r²SCAN, against HSE06's band edges predicts that Ne_i in beta-BeO has an E_C − E_D of 7.79 eV and a depth of the deepest CTL from the closest band edge of 1.35 eV.

r²SCAN, against HSE06's band edges predicts that interstitial H in ZnScGaO4 (P2/m) has an E_C − E_D of 0.51 eV, an acceptor energy level E_A measured from the top of the valence band of 3.75 eV, a depth of the deepest CTL from the closest band edge of 0.51 eV and a formation energy of H_i⁺ at the VBM relative to H2 gas of -1.44 eV.

r²SCAN, against HSE06's band edges predicts that N_O in Zr2O3Se (#4) has an E_C − E_D of 2.33 eV, an acceptor energy level E_A measured from the top of the valence band of 1.31 eV and a depth of the deepest nitrogen defect level of 1.31 eV.

r²SCAN, against HSE06's band edges gives interstitial Au in BaBeO2 (Cmcm) an E_C − E_D of 1.89 eV, a depth of the deepest CTL from the closest band edge of 1.89 eV and an acceptor energy level E_A measured from the top of the valence band of 2.48 eV.

r²SCAN, against HSE06's band edges predicts that Ru_i in SrNdAlGeO6 (#15) (remark: 4f levels left out) has an E_C − E_D of 2.44 eV and a depth of the deepest CTL from the closest band edge of 2.44 eV.

r²SCAN+rVV10, against HSE06's band edges gives H_i in Se2S (#5) (remark: relaxed again to a volume 9% smaller than its try's) an E_C − E_D of 1.47 eV, an acceptor energy level E_A measured from the top of the valence band of 1.13 eV, a depth of the deepest CTL from the closest band edge of 0.92 eV and a formation energy of H_i⁺ at the VBM of 0.78 eV.

r²SCAN, against HSE06's band edges predicts that As_S in RbZn2GaS4 (#15) has an E_C − E_D of 2.84 eV, an acceptor energy level E_A measured from the top of the valence band of 1.76 eV, a depth of the deepest CTL from the closest band edge of 1.75 eV, a defect-related photoluminescence (PL) peak energy of 1.34 eV and a classical energy barrier to non-radiative capture at the defect of 1.06 eV.

r²SCAN, against HSE06's band edges predicts that Ni_Cu in LiCuHgSiS4 (#82) has an E_C − E_D of 0.91 eV, a depth of the deepest CTL from the closest band edge of 0.91 eV, an acceptor PL peak energy of 0.94 eV and a classical energy barrier to non-radiative capture at the defect of 0.93 eV.

r²SCAN+rVV10, against HSE06's band edges gives H_i in Be2GeSiAs4 (#82) an E_C − E_D of 0.52 eV, an acceptor energy level E_A measured from the top of the valence band of 0.73 eV, a depth of the deepest CTL from the closest band edge of 0.52 eV and a formation energy of H_i⁺ at the VBM of 1.44 eV.

r²SCAN+rVV10, against HSE06's band edges gives N_O in TaOBr3 (#136) an E_C − E_D of 2.13 eV, an acceptor energy level E_A measured from the top of the valence band of 1.17 eV, a depth of the deepest CTL from the closest band edge of 1.17 eV, an acceptor PL peak energy of 1.43 eV and a classical energy barrier to non-radiative capture at the defect of 0.65 eV.

r²SCAN+rVV10, against HSE06's band edges gives P on S's site in K2S (Pnma) an E_C − E_D of 2.35 eV, an acceptor energy level E_A measured from the top of the valence band of 2.13 eV and a depth of the deepest CTL from the closest band edge of 1.31 eV.

r²SCAN, against HSE06's band edges predicts that Cu_i in Sr2ZrGeO6 (#148) has an E_C − E_D of 1.30 eV, an acceptor energy level E_A measured from the top of the valence band of 4.76 eV and a depth of the deepest CTL from the closest band edge of 2.24 eV.

r²SCAN, against HSE06's band edges gives H_i in TaS2Cl2 (#70) an E_C − E_D of 2.25 eV, a depth of the deepest CTL from the closest band edge of 0.90 eV, an acceptor energy level E_A measured from the top of the valence band of 0.90 eV and a formation energy of H_i⁺ at the VBM of 1.62 eV.

a hydrogen-like model (on r²SCAN's band mass) gives La_Ca in CaPdO3 (#62) (remark: a hydrogen-like estimate) an E_C − E_D of 0.06 eV and a depth of the deepest CTL from the closest band edge of 0.06 eV.

a hydrogen-like model (on r²SCAN's band mass) predicts that interstitial Na in BaLaAlTiO6 (P4mm) (remark: a hydrogen-like estimate) has an E_C − E_D of 0.00 eV and a depth of the deepest CTL from the closest band edge of 0.00 eV.

r²SCAN, against HSE06's band edges gives H_i in LaSe2 (#14) an E_C − E_D of 0.19 eV, an acceptor energy level E_A measured from the top of the valence band of 0.55 eV, a depth of the deepest CTL from the closest band edge of 0.19 eV and a formation energy of H_i⁺ at the VBM of 1.32 eV.

r²SCAN, against HSE06's band edges predicts that F_i in BeGaAlO4 (#62) has an E_C − E_D of 3.68 eV and an acceptor energy level E_A measured from the top of the valence band of 2.82 eV.

r²SCAN, against HSE06's band edges predicts that H_i in Mg4As2Te (#119) has an E_C − E_D of 0.76 eV, a depth of the deepest CTL from the closest band edge of 0.76 eV, an acceptor energy level E_A measured from the top of the valence band of 1.32 eV and a formation energy of H_i⁺ at the VBM of 0.36 eV.

r²SCAN, against HSE06's band edges predicts that H_i in BeSiP2 (#122) has an E_C − E_D of 0.52 eV, an acceptor energy level E_A measured from the top of the valence band of 1.35 eV, a depth of the deepest CTL from the closest band edge of 0.52 eV and a formation energy of H_i⁺ at the VBM of 0.93 eV.

r²SCAN, against HSE06's band edges gives interstitial H in YBi2Cu3O3Se3 (Pmmn) an E_C − E_D of 0.75 eV, an acceptor energy level E_A measured from the top of the valence band of 1.03 eV, a depth of the deepest CTL from the closest band edge of 0.75 eV and a formation energy of H_i⁺ at the VBM of 1.02 eV.

r²SCAN+rVV10, against HSE06's band edges gives H_i in LiIn2AlSb2Te2 (#113) an E_C − E_D of 0.55 eV, an acceptor energy level E_A measured from the top of the valence band of 0.72 eV, a depth of the deepest CTL from the closest band edge of 0.55 eV and a formation energy of H_i⁺ at the VBM of 1.08 eV.

r²SCAN+rVV10, against HSE06's band edges predicts that H_i in Li7Ag2As3 (#9) has an E_C − E_D of 1.20 eV, an acceptor energy level E_A measured from the top of the valence band of 0.09 eV, a depth of the deepest CTL from the closest band edge of 0.09 eV and a formation energy of H_i⁺ at the VBM of 1.52 eV.

r²SCAN+rVV10, against HSE06's band edges gives In_Sn in Sc2Sn3Br12 (#11) an E_C − E_D of 1.69 eV, an acceptor energy level E_A measured from the top of the valence band of 1.67 eV and a depth of the deepest CTL from the closest band edge of 1.67 eV.

r²SCAN, against HSE06's band edges gives H_i in Cu2BeSiTe4 (#121) an E_C − E_D of 0.63 eV, an acceptor energy level E_A measured from the top of the valence band of 0.17 eV, a depth of the deepest CTL from the closest band edge of 0.17 eV and a formation energy of H_i⁺ at the VBM of 1.64 eV.